ZrS<sub>2</sub> in #164, 1T, shear along [2-1-10] on (0001), with the other stress components fully relaxed / optB88-vdW (remark: not checked against measurements; the indices depend on the axes' setting, which may be turned 180° about c from the usual one) / shear strain (engineering) at peak stress 8.8 %
Al<sub>2</sub>SbAs in #115, hydrogen dopant on an antimony site, ordered phase of the alloy / HSE06 hybrid DFT (remark: a charge may not be stable) / highest stable charge state 2 e / lowest stable charge state 0.00 e
NiSi in #62, randomly distributed substitutional V on Ni sites, 24% Ni-site defects, equivalent to 12.0 in every 100 lattice sites, spins initialized ferromagnetically / DFT (PBEsol) (remark: a cell changed shape, which a film might not allow) / approximate percentage of the projected density of states at E<sub>F</sub> on Ni atoms 46 % / approximate percentage of the projected density of states at E<sub>F</sub> on Si atoms 12 % / approximate percentage of the projected density of states at E<sub>F</sub> on V atoms 43 %
(Ga, Lu) co-doped layered hexagonal AlN with 12.5% Ga and 12.5% Lu on the cation sites, layers held flat, cell and ions relaxed to zero stress, single Al<sub>36</sub>Ga<sub>6</sub>Lu<sub>6</sub>N<sub>48</sub> SQS cell / r2SCAN+rVV10 (remark: not checked against measurements) / lattice constant a 3.373 Å / lattice parameter c 4.292 Å
clean Si(100)-p(2×2) with buckled dimers, C atom (bonded to 2 H, N and C; C-N 1.50 Å, C-C 1.52 Å; one of 2 alike) of intact adsorbed Hf(NEtMe)4, surface coverage 0.42 nm⁻² / r2SCAN on r2SCAN+rVV10 geometries / net Bader charge of the carbon atom in the ground state 0.32 e / final-state partial charge on C from Bader analysis, including the charge of the core hole -0.78 e / increase in the adsorbate's Bader electron population with the core hole (an overestimate of the charge transfer) 0.20
single oxygen vacancy with an added NH unit near the amorphous La<sub>2</sub>O<sub>3</sub>/amorphous SiO<sub>2</sub> heterointerface, a-La<sub>2</sub>O<sub>3</sub> side of interface 1, d = 1.8 Å / HSE06 hybrid DFT (remark: one site in one model; the defect moves or rebonds away from this site; a lower structure may be missing; not checked against measurements) / ΔE<sub>pass</sub> vs. gas-phase N<sub>2</sub> and H<sub>2</sub> molecules, negative if exothermic, E<sub>F</sub> at the mid-gap of a-La<sub>2</sub>O<sub>3</sub> 0.96 eV / ΔE<sub>rxn</sub> for passivation from NH<sub>3</sub> releasing H<sub>2</sub> (exothermic negative), at mid-gap E<sub>F</sub> of amorphous La<sub>2</sub>O<sub>3</sub> 2.08 eV
cubic Y<sub>2</sub>O<sub>3</sub>, chlorine dopant on an oxygen site, charge 0, spin 1/2, about C1 symmetry, nucleus: Y with 6 O at 2.27 to 2.34 Å, 3.62 Å from the atom with the most spin / r2SCAN on HSE06 geometries / atomic spin population (Voronoi partitioning) 0.108 electrons
Ni(acac)2 adsorbed on Al/Ni-terminated NiAl(110) precovered with 4.9 C2H5 per nm², 1.64 nm² cell, acac: acetylacetonate / rev-vdW-DF2 (remark: this method missed its lab check on clean surfaces) / E<sub>ads</sub> (negative if bound) -0.75 eV
N<sub>2</sub>O* → N<sub>2</sub>* + O* step on ruthenium(0001) carrying 3.1 preadsorbed N,N'-dimethylacetamidinate (Me-amd) ligands per nm², 1.59 nm² cell, Me-amd: N,N'-dimethylacetamidinate / harmonic transition-state theory on RPBE//rev-vdW-DF2 (remark: the saddle has no imaginary mode on a rigid slab; the saddle is mainly another motion than the bond's breaking) / 300 °C reverse rate constant per site at unit coverages, log10(k/s⁻¹) -14.0 / log10 of the reactive sticking probability at 300 °C, assuming no blocking by the layer -7.7
the reaction Ni(iPr-dad)2* → Ni(iPr-dad)* + iPr-dad* on Al-terminated Ni2Al3(10-11), iPr-dad: 1,4-diisopropyl-1,4-diazabutadiene / harmonic transition-state theory on RPBE//rev-vdW-DF2 (remark: the path may rise further; only an estimate, as no saddle converged) / log10 of the rate constant of the forward reaction in s⁻¹ at 200 °C 6.8 / log10 of the rate constant of the forward reaction in s⁻¹ at 300 °C 7.7 / log10 of the rate constant of the forward reaction in s⁻¹ at 400 °C 8.4 / log10 γ at 300 °C, γ = reaction probability per gas-surface collision -11.2
GaSb, defect pair of a beryllium dopant on a gallium site and hydrogen in an interstitial position, charge 0, C3v symmetry, local vibrational mode: the highest of 4, mainly a stretch of Sb-H / r2SCAN meta-GGA (remark: rough, as the stretch pulls hard on its neighbours) / harmonic frequency 1825 cm⁻¹ / harmonic wavenumber for a supercell of 64 lattice sites with single-k-point sampling 1736 cm⁻¹ / harmonic LVM frequency ω after D-for-H substitution at the defect 1295 cm⁻¹
4H-SiC in P63mc, O on C's site next to S on C's site, 4H polytype, charge +1, spin 1/2, on the hexagonal site of C and the hexagonal site of C, about C1 symmetry, nucleus: Si with 1 O at 1.77 Å and 3 C at 1.84 to 1.88 Å, 3.22 Å from the atom with the most spin / HSE06 hybrid DFT (remark: probably depends on the cell's size; sensitive to the k-mesh) / atomic spin population (Voronoi partitioning) 0.013 electrons / s-projected spin magnetization within the atom's PAW sphere 0.006 electrons / p-orbital spin population in the atom's PAW sphere 0.004 electrons
α-Al<sub>2</sub>O<sub>3</sub> in #167, defect pair of a magnesium dopant on an aluminum site and a nitrogen dopant on an oxygen site, charge +3, C1 symmetry, local vibrational mode: the highest of 2 / r2SCAN meta-GGA (remark: its lab check passed, but had no case like this) / harmonic wavenumber shift Δν for ¹⁵N-for-¹⁴N substitution at the defect's nitrogen atom -23.7 cm⁻¹
bixbyite In2O3 in Ia-3, Sc on In's site, C2-symmetric In site, charge +2 / r2SCAN meta-GGA / on-site force constant of Sc along the softest direction 14.5 eV/Å² / on-site IFC of Sc (intermediate axis) 19.0 eV/Å² / largest eigenvalue of the on-site force-constant matrix of Sc 23.3 eV/Å²
initially bare monoclinic HfO2(-111), after adding 5.3 HF per nm², one impact of a neutral 25 eV Ar atom, perpendicular impact, aimed 1.68 Å laterally from a H atom lying 0.8 Å beneath the top and 1.51 Å from an O atom 1.7 Å beneath the top, 0 K slab / r2SCAN molecular dynamics (remark: not checked against measurements; one trajectory, not a mean) / angle between the outgoing direction of the reflected Ar and the surface normal 23 ° / lab-frame scattering angle of reflected Ar w.r.t. its incident direction 157 °
WCl<sub>5</sub>(g) + 5 HI(g) = W(s) + (5/2) I2(g) + 5 HCl(g) / ωB97M-V with measured sublimation enthalpies (remark: this method missed its lab check) / reaction enthalpy at 298 K 0.21 eV
gaseous PtBr(CO), name: bromo(carbonyl)platinum / G0W0@ωB97X-D3(BJ)//ωB97X-D3(BJ) (remark: not checked against measurements) / electron binding energy of occupied level 1, numbered downward from the highest with degenerate levels taken together 9.7 eV / electron binding energy of occupied level 2, numbered downward from the highest with degenerate levels taken together 10.4 eV / electron binding energy of occupied level 3, numbered downward from the highest with degenerate levels taken together 10.7 eV / electron binding energy of occupied level 4, numbered downward from the highest with degenerate levels taken together 11.2 eV / electron binding energy of occupied level 5, numbered downward from the highest with degenerate levels taken together 11.6 eV / electron binding energy of occupied level 6, numbered downward from the highest with degenerate levels taken together 11.9 eV
gaseous Ir(PF3)4, name: tetrakis(trifluorophosphine)iridium / G0W0@ωB97X-D3(BJ)//ωB97X-D3(BJ) (remark: not checked against measurements) / electron binding energy of occupied level 13, numbered downward from the highest with degenerate levels taken together 16.1 eV / electron binding energy of occupied level 14, numbered downward from the highest with degenerate levels taken together 16.5 eV / electron binding energy of occupied level 15, numbered downward from the highest with degenerate levels taken together 16.7 eV / electron binding energy of occupied level 16, numbered downward from the highest with degenerate levels taken together 17.7 eV / electron binding energy of occupied level 17, numbered downward from the highest with degenerate levels taken together 18.9 eV / electron binding energy of occupied level 18, numbered downward from the highest with degenerate levels taken together 19.6 eV
Pt_n cluster (n = 2) adsorbed on a 1T-phase PtSe<sub>2</sub> monolayer, best structure from the search, no reaction with the substrate / rev-vdW-DF2 (remark: the same calculation in r2SCAN+rVV10 missed its lab check; rests on an intact structure that is metastable against reacting with the surface; the program warned about an electronic state) / E<sub>bind</sub> per atom, free-atom reference (positive = stable) 3.52 eV
the reaction Ir(EtCp)(CO)2* + O* → Ir(CO)2* + cyclo[C(CH2CH3)(O)CHCHCHCH]* on Ir(111) precovered with 7.4 O per nm², 1.61 nm² cell / r2SCAN+rVV10//rev-vdW-DF2 (remark: the same calculation in rev-vdW-DF2 missed its lab check on clean surfaces' barriers; the barrier may be too low, as DFT didn't follow the whole path; DFT didn't follow the whole path) / E<sub>act</sub> vs. separately adsorbed reactants 1.57 eV
non-crystalline In–Ga–Zn oxide with [In]:[Ga]:[Zn] = 1:3:2, O atom (bonded to 2 Ga and 1 Zn; 3.81 Å from the defect) (the higher in coupling of 2 such) at an O vacancy with one H 3.8 Å away (charge -1; as H on metal; the missing O was bonded to 3 Ga; the metals nearest to the vacant site are Ga at 1.4 Å, In at 2.1 Å, Zn at 2.4 Å, Ga at 3.3 Å and Ga at 3.4 Å) / r2SCAN meta-GGA (remark: such values missed their lab check; a learned potential made the glass; metals trap two of the electrons, and in HSE06 such forms are almost never as stable as charge +1) / C_Q(¹⁷O) 5.50 MHz / quadrupolar asymmetry 0.04
N vacancy with added F near the Al<sub>2</sub>O<sub>3</sub>/GaN(0001) interface, 0.9 Å into the GaN from its (000-1) nitrogen-face interface with Al<sub>2</sub>O<sub>3</sub> (interface 2) / r2SCAN meta-GGA (remark: one site in one model; shallow levels aren't counted) / equilibrium trap charge state with the Fermi level at E<sub>v</sub> of GaN 2 e / stable charge state for the Fermi level at the GaN conduction band minimum 0.00 e
NbN in #225, uniaxial strain ⊥ (100), zero transverse strain / r2SCAN meta-GGA (remark: in r2SCAN the structure is unstable, or nearly so, even before it's strained) / elastic strain energy per atom under a tensile strain of 1.2% 3.2 meV atom⁻¹ / elastic strain energy per atom under a tensile strain of 3% 18.2 meV atom⁻¹ / elastic strain energy per atom under a tensile strain of 6% 63.1 meV atom⁻¹ / elastic strain energy per atom under a tensile strain of 9% 123.6 meV atom⁻¹ / elastic strain energy per atom under a tensile strain of 12% 191.6 meV atom⁻¹ / elastic strain energy per atom under a tensile strain of 15% 262.5 meV atom⁻¹
amorphous Ru<sub>65</sub>Ta<sub>35</sub> (a-Ru<sub>65</sub>Ta<sub>35</sub>), melt-quenched, static structure / LDA + Kubo-Greenwood on PBEsol geometries (remark: the same calculation in r2SCAN missed its lab check on glasses; a learned potential made the glass) / ρ(T → 0) 129 μΩ·cm
amorphous Ga-Zn oxide (Ga:Zn = 5:1), Ga atom (bonded to 4 O; 3.17 Å from the defect) at an O vacancy holding two H (charge +2; as one H on metal and a hydroxyl; the missing O was bonded to 3 Ga; nearest metals Ga at 1.9 Å, Ga at 2.0 Å, Ga at 2.1 Å, Zn at 3.0 Å and Ga at 3.1 Å) / HSE06 on r2SCAN geometries (remark: such values missed their lab check; a learned potential made the glass) / ⁷¹Ga C_Q -8.3 MHz
amorphous In-Ga-Zn oxide (In:Ga:Zn = 5:1:6), Zn atom (bonded to 4 O; 3.09 Å from the defect) at an O vacancy (charge +2; the missing O was bonded to 2 In and 2 Zn; nearest metals Zn at 2.1 Å, In at 2.2 Å, In at 2.6 Å, Zn at 2.8 Å and Zn at 3.1 Å) / r2SCAN meta-GGA (remark: such values missed their lab check; a learned potential made the glass) / ⁶⁷Zn NQCC (C_Q) 12.7 MHz / quadrupolar asymmetry 0.69
the reaction Ir(CO)* → Ir* + CO* on Si-terminated IrSi(011) (axes b < a < c) precovered with 15.3 Si per nm², 1.57 nm² cell / RPBE//rev-vdW-DF2 (remark: the surface itself rearranges; an adsorbed state may be short-lived; the barrier may be far too high, as the path may not begin at the reactant's lowest pose; the layer is metastable; only an estimate, as no saddle converged; the top lies below the separated reactants or products) / reverse reaction barrier with respect to separately adsorbed products -0.38 eV
SiO<sub>2</sub> (nitrided) on SiC (4H polytype, polar planes), Si atom (bonded to 1 H at 1.46 Å, 2 O at 1.61 to 1.66 Å and 1 N at 1.73 Å; bonded to the added H; 1.8 Å into the amorphous SiO2 from the interface at the Si face (0001) of 4H-SiC) at an O vacancy with added 2 H (charge +2; 1.3 Å into the amorphous SiO2 from the interface at the Si face (0001) of 4H-SiC) in a stack / HSE06 hybrid DFT (remark: one small model of the interface) / IAO atomic charge of silicon in the electronic ground state 1.46 e
Ta<sub>4</sub>N<sub>3</sub> in #139, hydrogen hopping between interstitial positions, over-barrier hopping only, D<sub>min</sub> direction [001] / r2SCAN+rVV10 + harmonic transition-state theory on rescaled r2SCAN geometries and vibrations (remark: not checked against measurements) / common logarithm of the diffusion constant in m² s⁻¹ at 100 °C -50.8 / common logarithm of the diffusion constant in m² s⁻¹ at 400 °C -30.6 / common logarithm of the diffusion constant in m² s⁻¹ at 800 °C -21.3 / apparent activation energy of the diffusion coefficient at 400 °C 3.35 eV / log10 of the diffusion pre-exponential factor D<sub>0</sub> (m²/s) at 400 °C -5.5
atomic P on the Si-terminated Mo3Si(110) surface, 1.5 P atoms/nm², most stable site / rev-vdW-DF2 / z(P) − z(top atoms of clean surface) 1.35 Å / nearest P–Si separation 2.46 Å / nearest P–Mo separation 2.49 Å / AIM atomic charge q_P -0.64 e
a-Si<sub>3</sub>N<sub>4</sub> with mixed NH<sub>2</sub>/NH termination (restructured, HF uptake of 6.9 molecules nm⁻²), removal of one surface atom as SiF4(g), 1.16 nm² surface cell / rev-vdW-DF2//r2SCAN+rVV10 (remark: not checked against measurements; a rebuilt layer, which a real surface needn't reach; an upper bound; one patch of a glass that a learned potential made; the starting surface has a lower form) / energy cost of removal at the easiest site found, with any ligands abstracted from the surface 4.79 eV
non-crystalline In–Ga–Zn oxide with [In]:[Ga]:[Zn] = 5:1:3, metal with a share of the trapped electrons at interstitial H (charge -1; with two electrons trapped on metals) / LAK on r2SCAN geometries (remark: such values missed their lab check; a learned potential made the glass; most sites may ionize in a larger cell; most sites include a lasting rearrangement of the glass; most sites are probably less stable than at charge +1) / arithmetic mean of the unsigned ⁶⁷Zn quadrupole couplings C_Q (eQV_zz/h) at 7 such zinc sites 18.4 MHz / smallest absolute ⁶⁷Zn quadrupole coupling constant C_Q among 7 sites occupied by Zn 11.0 MHz / greatest magnitude of C_Q = e²qQ/h for ⁶⁷Zn among 7 sites where the species is Zn 23.4 MHz / ⁶⁷Zn NQCC (C_Q) magnitude scatter (1σ, N = 7 Zn sites) 5.3 MHz